Simulation summary

Al₃CoRu₂ (space group P-3m1, trigonal); SevenNet-l3i5 (machine-learned potential); volume 12.9 Å^3/atom
BiLaRb₂Te₃S (space group Pm, monoclinic); CAM-B3LYP; volume 38.9 Å^3/atom
VRuCoPt (space group Pmmm); HSE06; volume 12.7 Å^3/atom
AuPtW (space group I4mm, tetragonal); PBEsol; volume 15.7 Å^3/atom